Calculated properties

Task: estimate the PBE+U result for Cs<sub>3</sub>FeCo<sub>2</sub>F<sub>9</sub> [P6<sub>3</sub>/mmc].
Answer: ΔE<sub>f</sub> -2.67 eV per atom

Q: What does PBE give for Ba<sub>2</sub>TiTaO<sub>6</sub> [P4/mmm]?
A: The atomic volume is 13.6 Å³/atom.

Q: What does r2SCAN give for rock-salt VN (same cell size and shape as TiN)?
A: The N(E) within ~0.2 eV of E<sub>F</sub> is 0.987 states/eV per atom, the avg. Fermi velocity v<sub>F</sub> is 2.888 10⁵ m/s, the spin polarization near the Fermi level is 70.93 % and the largest local magnetic moment (spin contribution) is 1.457 Bohr magnetons.

Task: estimate the PET-OMat-S (machine-learned potential) result for Fe2CoMn [Imm2].
Answer: B<sub>0</sub> 186 GPa

Q: What does GFN1-xTB (tight binding) give for GeC [P3m1] ((0001)-plane biaxial strain: -4.5%, cell clamped out of plane)?
A: The total energy per atom referenced to zero strain is 71.88 meV/atom and the mean biaxial stress (tension positive) is -22.78 GPa.

Task: estimate the PBE result for Y<sub>2</sub>O<sub>3</sub> [R-3c] ((0001)-plane biaxial strain: +1.5%, cell clamped out of plane).
Answer: static dielectric constant 18.9
When Y2O3 (Ia-3) is measured, the static permittivity is 15 (gate dielectric).

Q: What does PBE give for HfZr<sub>2</sub>NbO<sub>8</sub> [R-3m] (remark: doubtful)?
A: The N(E) within ~0.4 eV of E<sub>F</sub> is 0.318 states/eV per atom.

Task: estimate the PBE result for Sc3Al2GaN6 [R3].
Answer: G<sub>Hill</sub> 62.94 GPa, Hill-averaged Young's modulus 166.0 GPa, C<sub>11</sub> 255.2 GPa, C<sub>12</sub> 111.7 GPa and C<sub>13</sub> 115.2 GPa